| Compound | Case | Functional | Result |
|---|---|---|---|
| m-HfO2 | pair made of a La dopant on a Hf site and a F dopant on an O site (La_Hf–F_O) | HSE06 | binding energy (positive if they attract) (F_O(+1) + La_Hf(0) → F_O–La_Hf(+1)) 0.32 eV; binding energy (positive if they attract) (F_O(+1) + La_Hf(-1) → F_O–La_Hf(0)) 0.54 eV; binding energy (positive if they attract) (F_O(-1) + La_Hf(-1) → F_O–La_Hf(-2)) 0.58 eV |
| monoclinic ZrO2 | pair made of a F dopant on an O site and an Al dopant on a Zr site (F_O–Al_Zr) | HSE06 | binding energy (positive if they attract) (Fermi level at mid-gap) 0.65 eV; binding energy (positive if they attract) (Fermi level at the conduction band's bottom) 0.51 eV; binding energy (positive if they attract) (between neutral defects) 4.81 eV |